First-principles data

- hexagonal LaNi<sub>3</sub>Pb<sub>2</sub> [P6/mmm, hexagonal], at 3 GPa: GGA-PBE cell parameter a 5.774 Å, c-axis length 4.084 Å, D<sub>calc</sub> 10.27 g/cm3, nearest-neighbor distance averaged over all atoms 2.752 Å, shortest bond length from Pb to its first coordination sphere 2.636 Å, distance from lead to the furthest atom in its first coordination sphere 2.636 Å
- tetragonal Ba<sub>2</sub>BiTaO<sub>6</sub> [P4/mmm, tetragonal], at 5 GPa: r²SCAN cell parameter a 4.243 Å, c-axis length 8.515 Å, D<sub>calc</sub> 8.240 g/cm3, nearest-neighbor distance averaged over all atoms 2.233 Å, shortest bond length from Bi to its first coordination sphere 2.121 Å, distance from bismuth to the furthest atom in its first coordination sphere 2.341 Å
- tetragonal LaGdCuO<sub>4</sub> [I4mm, tetragonal], +0.75% biaxial strain in the (001) plane: GGA-PBE cell parameter a 3.993 Å, c-axis length 12.27 Å, D<sub>calc</sub> 7.191 g/cm3, nearest-neighbor distance averaged over all atoms 2.184 Å, shortest bond length from Cu to its first coordination sphere 1.997 Å, distance from copper to the furthest atom in its first coordination sphere 1.997 Å
- HfW2TiO8 [P2/m], +1.2% biaxial strain in the (001) plane: r²SCAN cell parameter a 4.867 Å, unit-cell parameter b 2.991 Å, c-axis length 9.476 Å, D<sub>calc</sub> 8.695 g/cm3, nearest-neighbor distance averaged over all atoms 1.993 Å, shortest bond length from W to its first coordination sphere 1.917 Å